Simulation summary

When NaAgAu2F8 in I422 is calculated with DFT (PBEsol), the mean electron effective mass is 1.78 m_e.

When Janus SnSSe is calculated with r2SCAN meta-GGA, the mean electron effective mass is 0.33 m_e.

We ran SCAN on Sc2AlBiO6 in R3 and found that its mean electron effective mass is 0.76 m_e.

When WSeTe in P63mc is calculated with r²SCAN+D3(BJ), the mean electron effective mass is 0.47 m_e.

When SnGeSi2O8 in Immm is calculated with DFT (PBEsol), the mean electron effective mass is 0.30 m_e.

We ran rSCAN on Ga2AlP2As in P3m1 and found that its mean electron effective mass is 0.38 m_e.

We ran rev-vdW-DF2 on a sheet of SnGeSeTe in Pm (1 layer) and found that its mean electron effective mass is 1.46 m_e.

When pyrochlore La2Hf2O7 in Fd-3m is calculated with DFT (PBEsol) (remark: doubtful), the mean electron effective mass is 2.07 m_e.

When InGaSSe in R3m is calculated with rev-vdW-DF2, the mean electron effective mass is 0.11 m_e.

We ran optB86b-vdW on ScAlN2 in Cm and found that its mean electron effective mass is 0.36 m_e.

We ran PBE+D3(BJ) on a sheet of In2SeS in P-3m1 (2 layers) and found that its mean electron effective mass is 0.17 m_e.

When Y2ScAl3N6 in Pmmm is calculated with DFT-LDA, the mean electron effective mass is 0.23 m_e.

When Rb2KB2Ta3O12 in Amm2 is calculated with mBJ, the mean electron effective mass is 0.73 m_e.

When ScCu2InO4 in C2/m is calculated with PBEsol+U, the mean electron effective mass is 0.47 m_e.

We ran PBEsol+U on Zn5SeTe4 in I-4 and found that its mean electron effective mass is 0.10 m_e.

We ran DFT (PBEsol) on Rb3B2Ta3O12 in P-62m and found that its mean electron effective mass is 0.53 m_e.

When Cd2MnS3 in Imm2 is calculated with DFT (PBEsol), the mean electron effective mass is 0.07 m_e.

When H4MnO2BrCl in Cm is calculated with optB86b-vdW (remark: not the ground state; doubtful), the mean electron effective mass is 2.23 m_e.

When Ga4AlP4As in Imm2 is calculated with DFT (PBEsol) (remark: doubtful), the mean electron effective mass is 0.32 m_e.

We ran revPBE on a nanosheet of 2H-WTe2 in P6_3/mmc (1 monolayer) and found that its mean electron effective mass is 0.32 m_e.

We ran DFT (PBEsol) on CuGaSeTe in Cc (remark: doubtful: the gap is so narrow that the bands may be inverted) and found that its mean electron effective mass is 0.03 m_e.

We ran PBE+D3(BJ) on a nanosheet of 2H-WSSe (number of layers: 3) and found that its mean electron effective mass is 0.61 m_e.

When Sc3AlInN5 in P2/m is calculated with DFT (PBEsol) (remark: doubtful), the mean electron effective mass is 0.49 m_e.

When InGaSe2 in P-3m1 is calculated with PBE+D3(BJ), the mean electron effective mass is 0.08 m_e.